When the reaction B-O + HCl → B-Cl + H-O of one molecule with one B-O bond in BSG oxide with a 4:15 B-to-Si atomic ratio (simulation cell Si₃₀B₈O₇₂) (at one 1.37 Å bond picked for a low transition state, with the attacked B bonded to 3 O, and the leaving O to 1 B and 1 Si at an angle of 130° to the bond) is calculated with r2SCAN+rVV10 (remark: the glass is a bond-switching model; the attacked bond doesn't fully break), the zero-point correction to the transition-state energy (relative to the free gas and the empty glass) is 0.01 eV and the zero-point correction to the reaction energy (from the free gas and the empty glass) is 0.11 eV. We ran rev-vdW-DF2 on the band of the skeletal bend at Hf bonded to six O (mixed with the Mo-O stretch of O bonded to two Hf and Mo; skeletal bend at Mo bonded to Cl and five O; one mode per cell) at the reacting site before the step O-H* + O-MoO2Cl* → (O)2MoO2* + HCl (earlier: MoO2Cl2 binds at O-H and loses Cl as HCl) on hydroxylated monoclinic HfO2(001), with 7.6 bridging OH per nm² (1.1 nm² cell) (remark: such values missed their lab check in r2SCAN+rVV10; less sure, as it couples to atoms that were held) and found that its harmonic wavenumber is 614 cm-1. We ran DFT-r2SCAN on an In atom (bonded to 5 O; 3.97 Å from the defect) at an O vacancy (charge 0; the missing O was bonded to 1 In and 2 Ga; nearest metals Ga at 1.5 Å, In at 1.5 Å, Ga at 2.5 Å, Ga at 3.3 Å and In at 3.4 Å) in amorphous In-Ga-O with In:Ga = 1:2 (remark: not checked against measurements; a learned potential made the glass; with the core hole its sign may differ) and found that its initial-state In 1s binding-energy shift (relative to its element's mean in the defect-free film) is -0.15 eV and its initial-state In 1s binding-energy shift (relative to the same atom without the defect) is -0.02 eV. We ran PBE0-D3(BJ)/SMD//B3LYP-D4 on the aqueous reaction of HF with SiF₃–N(SiH₃)₂ (a molecular model of silicon nitride) to cleave the Si–N linkage (2 further explicit waters, etchant at 1 mol/L, associative path) (remark: this method missed its lab check; ωB97M-V's Si-N barriers are far below those from measured etch rates) and found that its Gibbs energy barrier at 25 °C (largest rise from the reactants or any minimum reached first) is 36.2 kJ/mol and its log10 of the Eyring rate per bond in s⁻¹ (25 °C, 1 mol/L of etchant) is 6.4. We ran DFT-r2SCAN on N at the Si site with added H near the SiO₂/Si(001) interface, interface structure 3 (3.9 Å into the Si from interface 1) (remark: one site in one model; not checked against measurements) and found that its passivation reaction energy (negative if exothermic) exchanging atoms with H2 molecules (Fermi level at mid-gap of Si) is -0.93 eV. When polar Pca2₁ Hf₀.₅Zr₀.₅O₂ with cation-site fractions of 3.12% Ge and 3.12% Ce (stress-free, one quasi-random Hf15Zr15GeCeO64 cell, uniform polarization reversal with oxygen crossing the cation planes, through Pbcm) is calculated with HSE06 on r2SCAN+rVV10 geometries (remark: not checked against measurements), the switching barrier is 183.3 meV per formula unit. When gaseous AlMe2(OiPr) (name: isopropoxodimethylaluminium (DMAI)) is calculated with G0W0@ωB97X-D3(BJ)//ωB97X-D3(BJ) (remark: not checked against measurements), the binding energy of occupied level 8 (counted from the highest, with levels of like energy grouped) is 13.8 eV, the binding energy of occupied level 9 (counted from the highest, with levels of like energy grouped) is 14.0 eV, the binding energy of occupied level 10 (counted from the highest, with levels of like energy grouped) is 14.7 eV, the binding energy of occupied level 11 (counted from the highest, with levels of like energy grouped) is 15.3 eV, the binding energy of occupied level 12 (counted from the highest, with levels of like energy grouped) is 16.7 eV and the binding energy of occupied level 13 (counted from the highest, with levels of like energy grouped) is 19.2 eV. We ran RPBE on Pd in the Σ5 (001) twist grain boundary of FCC Rh (one solute atom per 0.72 nm²) (remark: only its sign in r2SCAN was checked against measurements) and found that its Rice-Wang change in the work of separation per solute atom (negative if embrittling) (solute at its most stable site on either fracture surface) is -0.25 eV.